First-principles data

* indium gallium thallium selenide InGa3Tl4Se8 in P3m1, -0.5% biaxial strain in the (0001) plane: r2SCAN+D3(BJ) out-of-plane strain normal to (0001) 0.317 %
* Zr3Se2Te4 in P-3m1, -0.75% biaxial strain in the (0001) plane: r2SCAN+D3(BJ) out-of-plane strain normal to (0001) 0.365 %
* 2H-niobium disulphide in P6_3/mmc, +0.75% biaxial strain in the (0001) plane: r2SCAN+D3(BJ) out-of-plane strain normal to (0001) -0.338 %
* Ga3AlAs3Sb in R3m, +2.4% biaxial strain in the (0001) plane: HSE out-of-plane strain normal to (0001) -1.015 %